Simulation summary

With PBEsol, we obtain for Co<sub>2</sub>PtNi (space group P4/mmm) (-2.4% biaxial (001) strain at constant perpendicular cell length) a net magnetization of 1.1 μB/atom.

Calculations on TaPt4Ni4 (space group I4/mmm) with r2SCAN yield a net magnetization of 0.2 μB/atom.

Calculations on Sr2ErPt4Si3 (space group P-4m2) with PBEsol yield a net magnetization of 0.3 μB/atom.

Calculations on Mg<sub>2</sub>Co<sub>3</sub>Ga (space group R-3m) with TPSS yield a net magnetization of 0.7 μB/atom.

With PBEsol+SOC, we obtain for MnFe<sub>8</sub>Ni<sub>3</sub> (space group Pmmm) a net magnetization of 2.2 μB/atom.

Calculations on MnGeS<sub>4</sub> (space group C2/m) with PBEsol yield a net magnetization of 0.5 μB/atom.

With WC, we obtain for GaMnRh<sub>2</sub> (space group P4/mmm) a net magnetization of 1.0 μB/atom.

With HSE06, we obtain for HfTaV<sub>2</sub>O<sub>6</sub> (space group R3) (at 5 GPa) a net magnetization of 0.1 μB/atom.

Calculations on NiNbO3 (space group R-3c) with SCAN yield a net magnetization of 0.2 μB/atom.

Calculations on Fe<sub>10</sub>CoPd (space group C2/m) (uniaxial strain ε = -1% along [010]) with PBEsol yield a net magnetization of 2.3 μB/atom.

Calculations on TaIrCo<sub>4</sub> (space group F-43m) (biaxially strained by +1.5% in the (001) plane) with HISS yield a net magnetization of 1.3 μB/atom.

With r2SCAN+D3(BJ)-ATM, we obtain for C14H20CuF12N2O2 (space group P2/c) a net magnetization of 0.0 μB/atom.

Calculations on ScTi<sub>2</sub>Cr<sub>3</sub> (space group P4/mmm) with rMS-RPBEl (remark: doubtful) yield a net magnetization of 0.0 μB/atom.

Calculations on Mn<sub>3</sub>FePt<sub>4</sub> (space group P4/mmm) (in the Mn<sub>3</sub>FeCo<sub>4</sub> lattice) with HSE06 yield a net magnetization of 2.2 μB/atom.

With WC, we obtain for Pd2MnGa (space group Fm-3m) (on the lattice of Co2MnGa) a net magnetization of 0.9 μB/atom.

With PBEsol, we obtain for CrWN2 (space group Cm) (-2.25% biaxial strain in the (001) plane) a net magnetization of 0.0 μB/atom.

Calculations on CrBrI<sub>2</sub> (space group Ama2) with LDA (remark: not the ground state) yield a net magnetization of 0.8 μB/atom.

Calculations on Cr<sub>4</sub>Zn<sub>2</sub>CAs (space group P-3m1) with HISS yield a net magnetization of 2.0 μB/atom.

Calculations on MnFe<sub>3</sub>PtCo (space group Pmm2) with LDA (remark: doubtful) yield a net magnetization of 0.7 μB/atom.

Calculations on Gd<sub>2</sub>Mn<sub>2</sub>O<sub>7</sub> (space group Fd-3m) with PBE+U yield a net magnetization of 1.8 μB/atom.

With HSE06, we obtain for Na<sub>3</sub>Mn<sub>2</sub>BiO<sub>6</sub> (space group C2) (biaxially strained by +2.25% in the (001) plane) a net magnetization of 0.0 μB/atom.

With r2SCAN, we obtain for AgCo<sub>4</sub>Ni<sub>3</sub> (space group P3m1) a net magnetization of 1.2 μB/atom.

Calculations on Mo<sub>4</sub>Co<sub>3</sub>Pt<sub>3</sub> (space group P3m1) with r2SCAN yield a net magnetization of 0.5 μB/atom.

Calculations on CoNi<sub>4</sub>Cu<sub>2</sub> (space group C2/m) with PBEsol+SOC yield a net magnetization of 0.5 μB/atom.